Computed values

compound & space group & case & functional & remark & result \\
\hline
short-circuited Mo(110)/Hf0.5Zr0.5O2(001)/Mo(110) capacitor with a polar Pca2_1 film & - & thickness 8 cation planes, ordered alloy, bcc Mo electrodes strained onto the film, abrupt single-domain, P with respect to cubic fluorite, top interface with its first electrode layer replaced by Ta, P directed toward the top & PBEsol on r2SCAN+rVV10 geometries & not checked against measurements & out-of-plane electric field in the film (negative if it opposes the polarization) -1.7 MV/cm \\
Zn4SeS3 & P-43m & point defect As_i, atomically ordered alloy, growth limit most favourable to defect formation, arsenic chemical potential of 0 eV measured from the element & r2SCAN with HSE06 band edges & a lower state may be missing; not checked against measurements & formation energy with Fermi level at valence band top (charge +2) 1.85 eV; formation energy with Fermi level at valence band top (charge +1) 2.42 eV; formation energy with Fermi level at valence band top (charge 0) 3.72 eV; formation energy with Fermi level at valence band top (charge -1) 5.86 eV; formation energy with Fermi level in mid gap 3.72 eV \\
monoclinic gallium(III) oxide & - & point defect C_i, under the most favourable growth conditions for the dopant, Δμ_C = 0 eV relative to the elemental phase & r2SCAN with HSE06 band edges & a lower state may be missing; not checked against measurements & formation energy with Fermi level at valence band top (charge -1) 8.67 eV; formation energy with Fermi level at valence band top (charge -2) 12.49 eV \\
bare monoclinic HfO2(001) & - & Ru atom (bonded to 4 O, and to O of the surface) of intact adsorbed RuO4, coverage 0.95 per nm² & r2SCAN on r2SCAN+rVV10 geometries & the surface is metastable, as it has a lower form; a bond of the surface opens; less sure, as electrons probably drifted into a level that the hole pulls down & Bader charge of Ru (with the core hole, counting its charge) 1.52 e; adsorbate's gain of Bader electrons with the core hole (which overstates the charge transfer) 0.70 \\
an isolated pair of neutral Ta and Pb atoms & - & lowest electronic state found, relative to the separate atoms & scalar-relativistic LDA & not checked against measurements & interaction energy (1 Å apart) 338.5 eV; interaction energy (1.1 Å apart) 216.2 eV \\
a single N adatom on bare TiC(100) & - & - & transition-state theory on rev-vdW-DF2 with r2SCAN+rVV10's prefactor & the same calculation in r2SCAN+rVV10 missed its lab check on barriers & rate per path of hopping in the easiest direction (25 °C) 7.2 s⁻¹; rate per path of hopping in the easiest direction (100 °C) 1700 s⁻¹; rate per path of hopping in the easiest direction (250 °C) 900000 s⁻¹; rate per path of hopping in the easiest direction (400 °C) 2.9e+07 s⁻¹ \\
S-deficient monolayer MoS2 lacking one in 16 of the top-layer S atoms & - & etch step SF4(g) → F (on 3 Mo) + SF3 (near the surface, with no covalent bond to it) (SF4 breaking its S-F bond), computational cell spanning 1.40 nm² in the surface plane & rev-vdW-DF2//r2SCAN+rVV10 & not checked against measurements; the path was followed in a higher electronic state & reaction energy (from the separated reactants to the product) -0.73 eV \\
gaseous Ru(CH3)2Cl2 & - & - & ωB97M-V//ωB97X-D3(BJ) & - & ground-state spin multiplicity 3 \\
Cu solute at the fcc Rh Σ3 (112)[1-10] STGB & - & 1.41 solutes per nm² of boundary & DFT (PBEsol) & the same calculation in r2SCAN missed its lab check & segregation energy from its most stable site in bulk Rh (negative if bound) (most stable site) -0.17 eV \\
β-Si3N4(10-10) with surface group densities of 4.5 nm⁻² for NH2 and 4.5 nm⁻² for NH & - & etch step (*N)SiF3 + HF(g) + H2O(g) → *NH + H2O(g) + SiF4(g) (HF breaking the last Si-N back bond, with H2O as the proton's relay; once the site has reacted with 2 HF; the site also has a dative bond to *NH2), computational cell spanning 1.32 nm² in the surface plane & rev-vdW-DF2//r2SCAN+rVV10 & r2SCAN+rVV10 missed its lab check on barriers & activation barrier (from the adsorbed state) 1.05 eV; transition-state energy (relative to the separated reactants) -0.43 eV; reverse barrier (from the adsorbed products) 1.37 eV; overall barrier (largest rise from any state to a later one, desorption included) 1.43 eV \\
non-crystalline In–Ga–Zn oxide with [In]:[Ga]:[Zn] = 4:1:1 & - & O atom (of a hydroxyl; neighbours In at 2.14 Å (which has 5 O), In at 2.30 Å (5 O), In at 2.34 Å (5 O); H at 0.991 Å; 0.99 Å from the defect) at an O vacancy holding two H (charge +2; as one H on metal and a hydroxyl; the missing O was bonded to 4 In; nearest metals In at 2.1 Å, In at 2.3 Å, In at 2.5 Å, In at 2.6 Å and Ga at 3.3 Å) & LAK on r2SCAN geometries & such values missed their lab check; a learned potential made the glass & quadrupole coupling C_Q of ¹⁷O -5.36 MHz; field-gradient asymmetry η 0.38 \\
the second transition state in the aqueous cleavage of the Si-N bond of Si(OSiH3)3-NHSiH3 (a cluster model of silicon oxynitride) by two HF & - & 3 further explicit waters, etchant at 1 mol/L, its parts already together, associative path; at this point: Si-N breaks & B3LYP-D4/C-PCM & - & Si-N distance (bond to the leaving group) 2.488 Å; magnitude of the imaginary frequency 165 cm-1 \\
N diffusion along the coincidence interface of Ir(111) with N-terminated WC-type TaN(0001) & - & coincidence-site match of 16:13 surface cells, θ = 13.9°, TaN strain 2.7%, 2.7% & RPBE & the same calculation in r2SCAN missed its lab check; an idealized interface; some host atoms leave their sites in the lowest form & activation energy including any defect formation (along [-101]) 1.02 eV; activation energy including any defect formation (along [1-21]) 1.02 eV; activation energy in the easiest direction minus the bulk's -0.99 eV; activation energy in the easiest direction minus the bulk's, plus the segregation energy -2.48 eV \\
magnesium and niobium co-doped HfO2, monoclinic P21/c polymorph, 6.25% and 12.5% of cation sites respectively & - & no applied stress, one SQS realization with cell contents Hf26Nb4Mg2O64 & DFT-LDA & not checked against measurements & shortest edge of the pseudocubic cell 5.022 Å; middle edge of the pseudocubic cell 5.120 Å; longest edge of the pseudocubic cell 5.193 Å \\
ZnO(10-10)-supported Zn_2 (clean surface, wurtzite phase) & - & unreacted with the surface & r2SCAN+rVV10 & this method missed its lab check & energy of the heaped or upright form less the flat-lying form 0.51 eV \\
wurtzite GaN with Ca on 8.33% of the cation sites and Si on 8.33% of the cation sites & - & (0001) film at -2% biaxial strain, one quasi-random Ga40Ca4Si4N48 cell, uniform polarization reversal through the layered hexagonal structure & HSE06 on r2SCAN+rVV10 geometries & not checked against measurements & switching barrier 629.5 meV per formula unit \\